formula & case & theory & remark & result \\
\hline
gas-phase DEA pathway of WO$_2$(OH)$_2$ with WO$_2$(OH)⁻ as the ionic fragment and OH as the neutral fragment & - & PBE0-D3(BJ)//ωB97X-D3(BJ) & not checked against measurements & reaction threshold energy from thermochemistry at 0 K 3.01 eV \\
binding of C$_2$H$_8$N$_2$ to [Bi(H$_2$O)$_8$]³⁺ in water to give [Bi(C$_2$H$_8$N$_2$)(H$_2$O)$_5$]³⁺ and 3 H$_2$O & ligand, in any protonation state: ethylenediamine & ωB97M-V/SMD//B3LYP-D4 with no outer waters & this method missed its lab check; the method's mean absolute error on like measurements is 8.1 log units & base-10 logarithm of the binding constant K at 25 °C 13.6; standard free energy of reaction (ΔG°_r, 25 °C) -77.5 kJ mol⁻¹ \\